| crystal | system | method | Si–Si distance for the bond formed in the reaction, in the product [Å] |
|---|---|---|---|
| Si(100)-(2×1), with one H on each dimer atom | reaction Si-H* + Si(OEt)4 → Si-Si(OEt)3* + EtOH (ligand exchange on a hydrogen-ended surface), 1.18 nm² cell | r2SCAN+rVV10 | 2.36 |